First-principles data

With EAM (force field), we obtain for PdAu (Fd-3m, cubic) an energy difference ΔE with respect to the R-3m ordered configuration of 0.148 meV/atom.